Calculated properties

thermal ALD growth of Rh on the Rh(100) surface by alternating pulses of (η5-C5H5)Rh(C2H4)2 and H₂, doses: 10 Pa for 2 s then 100 Pa for 10 s, with 5 s purges
functional: a mean-field microkinetic model on rev-vdW-DF2 (worse than guessing on published processes)
remark: this model missed its lab check; the precursor already loosens a ligand as it lands; the model has no sink for the precursor's carbon, so any that stays limits growth; self-limited growth, with solid C favoured
net growth per cycle (GPC) of Rh at 200 °C: 0.26 atoms/nm²
net growth per cycle (GPC) of Rh at 300 °C: 1.4 atoms/nm²